DFT results

Crystal, Case, Functional, Normal kinetic energy of the H atom at 1.83 fs [eV], Normal kinetic energy of the H atom at 4.37 fs [eV], Normal kinetic energy of the H atom at 8.33 fs [eV], Normal kinetic energy of the H atom at 13.99 fs [eV], Normal kinetic energy of the H atom at 20.91 fs [eV]
α-cristobalite SiO2(101) with 2.4 OSiMe3 and 2.4 OH per nm², "recoil ejection of H from the surface, kick along the outward normal to the H atom, which has 1 H-C bond to the surface and is outermost, 1.63 nm² cell at 0 K, one trajectory after a recoil of 5.152 eV", r2SCAN molecular dynamics, 3.36, 1.35, 0.56, 0.30, 0.24